## Co5Ti7N6 (P4/mmm)
r2SCAN meta-GGA results
highest magnetic moment on any atom: 2.22 μ_B
magnetisation μ_0M: 0.48 T
absolute DOS spin polarization at E_F: 17 %
energy gain of the FM state over the most stable alternative spin configuration: 13 meV per magnetic atom

## CrV2O7 (#15)
r2SCAN meta-GGA results
remark: the magnetic order is undecided
net magnetic moment μ: 0.20 μB per atom

## YCo4Ir (P-6m2)
r2SCAN meta-GGA results
formation energy from the elements: -0.16 eV per atom

## La2AlWN5 (C2/m)
r2SCAN meta-GGA results
net magnetic moment μ: 0.00 μB per atom

## SnMoO5 (#14)
r²SCAN+rVV10 results
theoretical density: 5.96 g/cm^3
formation energy with respect to competing phases: 51 meV per atom
atomisation energy per atom: 5.37 eV per atom

## Y2CoSe2F4 (#10)
r²SCAN+rVV10 results
highest magnetic moment on any atom: 2.30 μ_B
magnetisation μ_0M: 0.00 T
energy gain of the FM state over the most stable alternative spin configuration: -89 meV per magnetic atom

## CaGd4Y11Ru4I20 (#1)
r2SCAN meta-GGA results
remark: the magnetic order is undecided
net magnetic moment μ: 0.38 μB per atom

## CrNb6O7 (#148)
r2SCAN meta-GGA results
K_0: 246 GPa

## Ti2TaNb7Te16 (P-6m2)
r²SCAN+rVV10 results
theoretical density: 7.40 g/cm^3
formation energy with respect to competing phases: 2 meV per atom
atomisation energy per atom: 4.68 eV per atom
density of states at the Fermi level: 0.37 per eV per atom

## Li2Mg2NiMnMo2O8 (#21)
r²SCAN+U results
net magnetic moment μ: 0.00 μB per atom

## FeAuF6 (#155)
HSE06 hybrid DFT results
calculated direct band gap: 3.23 eV

## YCoGe (#189)
r2SCAN meta-GGA results
remark: the magnetic order is undecided
net magnetic moment μ: 0.00 μB per atom

## RuV2O7 (#14)
r²SCAN+rVV10 results
highest magnetic moment on any atom: 0.85 μ_B
magnetisation μ_0M: 0.00 T
energy gain of the FM state over the most stable alternative spin configuration: -65 meV per magnetic atom

## Zn2HfO4 (#227)
r2SCAN meta-GGA results
theoretical density: 7.64 g/cm^3
formation energy with respect to competing phases: 175 meV per atom
atomisation energy per atom: 5.34 eV per atom

## Cu6ZnSn (#2)
r2SCAN meta-GGA results
formation energy from the elements: -0.02 eV per atom

## (0001)-oriented Cd2SnAs2 surface (#164)
r²SCAN+rVV10 results
electron work function: 3.91 eV

## Sc4Fe3CuSn4 (#6)
r2SCAN meta-GGA results
theoretical density: 6.36 g/cm^3
formation energy with respect to competing phases: 124 meV per atom
atomisation energy per atom: 4.30 eV per atom
density of states at the Fermi level: 0.42 per eV per atom

## ZrAu2AsP (#129)
r²SCAN+rVV10 results
V/N: 18.6 Å^3/atom

## BaAu3GaS4 (#14)
r2SCAN meta-GGA results
formation energy from the elements: -0.87 eV per atom

## YIrB (P63mc)
r2SCAN meta-GGA results
net magnetic moment μ: 0.00 μB per atom

## ZnFeInO4 (C2/m)
r²SCAN+U results
formation energy from the elements: -1.79 eV per atom

## SrLa2MnO6 (#15)
r²SCAN+U results
net magnetic moment μ: 0.00 μB per atom

## GeVO(PO4) (#2)
r²SCAN+U results
theoretical density: 3.90 g/cm^3
formation energy with respect to competing phases: 45 meV per atom

## AuSn2SiAs3 (#7)
r²SCAN+rVV10 results
formation energy from the elements: -0.03 eV per atom